spinel MnFe2O4 [#227] by r²SCAN+U shifted to the HSE06 gap → RI (long-wavelength limit) 2.31, high-frequency dielectric constant 5.35, n(589 nm) 2.58, direct-transition absorption onset at α = 1 × 10⁴ cm⁻¹ 2.20 eV, calculated E_onset − Eg 0.57 eV, direct-transition absorption onset at α = 10 × 10⁴ cm⁻¹ 2.72 eV; vs measured: refractive index = 2.3 (jacobsite, at 589 nm)
LiVCl2F4 [I4/mmm] by r²SCAN+rVV10 shifted to the HSE06 gap → RI (long-wavelength limit) 2.05, high-frequency dielectric constant 4.20, n(589 nm) 2.54, long-wavelength birefringence 0.698, birefringence at 589 nm 1.508, direct-transition absorption onset at α = 1 × 10⁴ cm⁻¹ 2.29 eV
hexagonal Ce2O2(CN2) [#194] by r²SCAN shifted to the HSE06 gap → RI (long-wavelength limit) 1.95, high-frequency dielectric constant 3.81, n(589 nm) 2.01, long-wavelength birefringence 0.233, birefringence at 589 nm 0.230, Abbe coefficient 18
monoclinic ZnCr2(PO4)2 [#15] by r²SCAN+U shifted to the HSE06 gap → RI (long-wavelength limit) 1.71, high-frequency dielectric constant 2.92, n(589 nm) 1.73, long-wavelength birefringence 0.022, birefringence at 589 nm 0.022, Abbe coefficient 51
LiY(CN2)2 [Pbcn] by r²SCAN shifted to the HSE06 gap → RI (long-wavelength limit) 1.93, high-frequency dielectric constant 3.71, n(589 nm) 1.97, long-wavelength birefringence 0.655, birefringence at 589 nm 0.715, Abbe coefficient 27
RbErGeBr6 [P312] by r²SCAN+rVV10 shifted to the HSE06 gap → RI (long-wavelength limit) 1.91, high-frequency dielectric constant 3.66, n(589 nm) 1.98, long-wavelength birefringence 0.045, birefringence at 589 nm 0.058, Abbe coefficient 18
trigonal Ac2PH2Br [#164] by r²SCAN shifted to the HSE06 gap → RI (long-wavelength limit) 2.56, high-frequency dielectric constant 6.54, n(589 nm) 2.81, long-wavelength birefringence 0.068, birefringence at 589 nm 0.087, direct-transition absorption onset at α = 1 × 10⁴ cm⁻¹ 2.68 eV
monoclinic Pr4N2Se3 [#15] by r²SCAN shifted to the HSE06 gap → RI (long-wavelength limit) 2.62, high-frequency dielectric constant 6.84, n(589 nm) 2.84, long-wavelength birefringence 0.059, birefringence at 589 nm 0.092, direct-transition absorption onset at α = 1 × 10⁴ cm⁻¹ 2.39 eV